CrTa₃(PO₄)₆ (R3) by r2SCAN+U shifted to the HSE06 gap => ordinary index n_o at 589 nm (E ⊥ c) 1.75, c-axis refractive index at 589 nm 1.74
CaMg14NiO16 (Pmmm) by r2SCAN+U => highest spin moment in any atom-centred sphere 1.66 μ_B
ScCoRuSi (F4̄3m) by r2SCAN meta-GGA => solar absorptance of an opaque sample 49 %, visible light transmission (VLT) through a 10 nm film 31 %, avg. Im ε_inter for λ from 800 to 2500 nm 27
Sc₃Ru₂Ir (P3̄m1) by r2SCAN meta-GGA => plasma energy ħω_p 6.55 eV, √⟨v_F²⟩ 7.29 ×10⁵ m/s, ρ_0λ product 8.89 ×10⁻¹⁶ Ω m², smallest principal plasma frequency 6.51 eV, largest intraband plasma frequency 6.56 eV, ρ × λ (best axis) 8.83 ×10⁻¹⁶ Ω m²
Ba₂PdAg₃Bi₄ (P4̄m2) by r2SCAN+rVV10 => ε″ (interband, 0.5 eV) 60, ε″ (interband, 0.75 eV) 44, ε″ (interband, 1 eV) 24, ε″ (interband, 1.25 eV) 9.7, ε″ (interband, 1.5 eV) 6.8, ε″ (interband, 2 eV) 12
K3OBr (Pm-3m) by r2SCAN+rVV10 shifted to the HSE06 gap => α at 589 nm (direct transitions only) 0.00 per μm, photovoltaic efficiency limit of a 0.5 μm film from direct optical transitions 16.5 %
Sr2AuAs2 (C2/m) by r2SCAN+rVV10 => Sr-4d N(E_F) per eV per Sr atom 0.023, Au-5d N(E_F) per eV per Au atom 0.017, As-4s N(E_F) per eV per As atom 0.011, As-4p N(E_F) per eV per As atom 0.051
BaAl₃Ge₂ (C2/m) by r2SCAN meta-GGA => minimum Al–Ge interatomic distance 2.53 Å, minimum Ba–Ge interatomic distance 3.41 Å